At the DFT (r2SCAN) level, the (10-11) surface plane of IrPd (R-3m) (4.7 Å thick) shows a density of states within about 0.2 eV of the Fermi energy of 1.290 states/eV per atom. At the DFT-PBE level, CrAlB3 (Cm) (remark: doubtful) shows a density of states within about 0.2 eV of the Fermi energy of 0.166 states/eV per atom. At the DFT-PBE level, NiRu (R-3m) shows a density of states within about 0.2 eV of the Fermi energy of 1.385 states/eV per atom and an average vF of 3.565 10⁵ m/s. According to DFT (LDA), the (100) surface plane of strontium diazenide (SrN2) (I4/mmm) (13.5 Å thick) has a density of states within about 0.2 eV of the Fermi energy of 0.550 states/eV per atom.